Calculations on the etch step (*Si)Si(OH)3 + OH(g) → *Si• + Si(OH)4(g) (OH• breaking the last Si-Si back bond; once the site has reacted with 2 H2O) on Si(110) with every top Si atom bearing a single H (A = 1.25 nm² per surface cell) with r²SCAN+rVV10 yield a ZPE correction to the reaction energy (separated reactants → separated products) of 0.13 eV.

With RPBE on r²SCAN geometries, we obtain for Zr solute in vanadium nitride (No. 187) (Δμ_i ≤ 0 and vacancy E_f ≥ 0 as the only bounds on the rich limits, no limits from other compounds) (remark: the same calculation in r2SCAN missed its lab check; this route is in doubt) an activation energy for V-vacancy-mediated diffusion at equilibrium under V-rich conditions, referenced to the most stable site of 5.81 eV and an activation energy for V-vacancy-mediated diffusion at equilibrium under N-rich conditions, referenced to the most stable site of 3.87 eV.

Calculations on a Ga atom (bonded to 4 O; 3.55 Å from the defect) at an O vacancy (charge 0; the missing O was bonded to 1 In, 1 Ga and 1 Zn; nearest metals Ga at 1.7 Å, Zn at 1.7 Å, In at 2.9 Å, Ga at 3.1 Å and Ga at 3.2 Å) in amorphous In-Ga-Zn oxide (In:Ga:Zn = 1:2:1) with DFT (r2SCAN) (remark: such values missed their lab check; a learned potential made the glass; includes a lasting rearrangement of the glass) yield a ⁷¹Ga NMR quadrupolar coupling parameter C_Q of 9.9 MHz and an EFG asymmetry parameter η of 0.63.

With HSE06-D3(BJ) on r²SCAN+rVV10 geometries, we obtain for a bilayer of PtSSe (S-Pt-Se from the bottom) on GaS in AbbA AbC stacking (bottom-up stacking notation, uppercase anions, strained into a commensurate 1×1 cell) (remark: not checked against measurements; sensitive to the layer spacing, which this method didn't relax) an energy difference from the AbbA BcA-stacked bilayer of 131.73 meV per unit cell.

Calculations on the Mg_Si–C_i center in 4H-silicon carbide (No. 186) (k configuration on the Si sublattice, M(q = -1) = 1 μ_B, M(q = -2) = 0 μ_B) with DFT (r2SCAN) (remark: such values missed their lab check) yield a reorganization energy in charge state -1, from the optimized geometry of charge state -2 of 0.46 eV, an electron–phonon coupling strength (Huang–Rhys factor) in charge state -1, from the geometry of charge state -2 of 6.3, an effective vibrational energy ħΩ of the charge -1 state along the -1/-2 configuration coordinate of 67 meV, a reorganization energy in charge state -2, from the optimized geometry of charge state -1 of 0.45 eV, an electron–phonon coupling strength (Huang–Rhys factor) in charge state -2, from the geometry of charge state -1 of 6.1 and an effective vibrational energy ħΩ of the charge -2 state along the -1/-2 configuration coordinate of 68 meV.

With HSE06 ΔSCF, we obtain for an O atom (bonded to 1 H at 0.97 Å, 1 Zn at 2.01 Å and 1 In at 2.10 Å; bonded to the added H; 6.7 Å into the amorphous InGaZnO4 from the interface) at interstitial H (charge +1; 6.8 Å into the amorphous InGaZnO4 from the interface) in a stack of non-crystalline HfO2 layer over a non-crystalline InGaZnO4 underlayer (remark: atoms' shifts narrowly missed their lab check; one small model of the interface) an O 1s core-level shift (CLS) referenced to the same atom in the defect-free cell of 1.87 eV.

Calculations on the etch step (*O)2SiF2 + CH3F(g) → (*O)SiF3 + *OCH3 (CH3F breaking the Si-O back bond; once the site has reacted with 1 HF) on amorphous SiO2 with 4.1 F per nm² (at the Si that starts bonded to F at 1.56, F at 1.57, O at 1.60 and O at 1.60 Å, whose 1.60 Å bond breaks, 1.45 nm² cell) with transition-state theory on rev-vdW-DF2//r²SCAN+rVV10 (remark: r2SCAN+rVV10 missed its lab check on barriers; one patch of a glass that a learned potential made; one site of one small amorphous model; the surface is metastable, as it has a lower form) yield a base-10 logarithm of the reaction rate in s⁻¹ per unoccupied site, starting from the gaseous reactant at 1 Torr and 25 °C of -32.2, a base-10 logarithm of the reaction rate in s⁻¹ per unoccupied site, starting from the gaseous reactant at 1 Torr and 250 °C of -17.6, a base-10 logarithm of the reaction rate in s⁻¹ per unoccupied site, starting from the gaseous reactant at 1 Torr and 600 °C of -9.7, a log10 of the forward rate constant (s⁻¹) at 25 °C, starting from the adsorbed reactant of -25.7, a log10 of the forward rate constant (s⁻¹) at 250 °C, starting from the adsorbed reactant of -9.6 and a log10 of the forward rate constant (s⁻¹) at 600 °C, starting from the adsorbed reactant of -1.0.

With HSE06 (partly with r²SCAN force constants) + T-matrix and Boltzmann transport, we obtain for Si_i in cubic boron nitride (defect charge +2, concentration 1e20 cm⁻³, carrier-phonon scattering not included) (remark: the same calculation in r2SCAN missed its lab check on dopants that give free carriers; the defect's scattering is probably a little low; from a small supercell, whose images affect the defect strongly) a relative lowering of the 300 K lattice thermal conductivity of 75 % and an increase in inverse thermal conductivity at 300 K of 3.2 m K/kW.

Calculations on interstitial F at the coincidence interface of Si-terminated NiSi2(111) with O-terminated α-quartz SiO2(0001) (one solute per 0.88 nm² of interface, lattice-matched at 7:4 surface cells with a 19.1° twist, mismatch strain of 2.4% and 2.4% taken up by SiO2) with RPBE (remark: the same calculation in r2SCAN missed its lab check; an idealized interface, with no sites tried inside the SiO2; the partner has distorted; the conductor would break within itself first; the bare oxygen-rich face may have a lower form) yield a Δ(2γ_int) per solute atom in the Rice-Wang model, solute on the NiSi2 fracture surface (negative = embrittling) of -0.11 eV.

With r²SCAN+rVV10, we obtain for the reaction W-O + NH3 → W-NH2 + H-O of one molecule with one W-O bond in non-crystalline WO3 (at one 1.69 Å bond picked as typical, with the attacked W bonded to 6 O, and the leaving O to 1 W, with the molecule beside it, before it reacts) (remark: a learned potential made the glass; other bonds change too; its cells are open ones, with large voids) a net Bader charge of the tungsten atom under attack of 2.98 e, a Bader effective charge of the departing O atom of -0.85 e, a partial charge (Bader) on the molecule's N of -1.25 e and an AIM charge on the hydrogen atom being transferred of 0.52 e.

With r²SCAN with semicore states, we obtain for an O atom (bonded to 3 Ga at 1.86 to 1.91 Å) in amorphous Ga-Zn oxide (Ga:Zn = 1:2) (defect-free, quenched sample 4) (remark: such values missed their lab check; a learned potential made the glass) an electric quadrupole coupling constant C_Q of the O-17 nucleus of 6.03 MHz.

Calculations on Ag_Si in trimolybdenum silicide (No. 223) with PBEsol on r²SCAN geometries (remark: not checked against measurements) yield a solution energy of Ag relative to bulk Ag and bulk Si of 2.72 eV.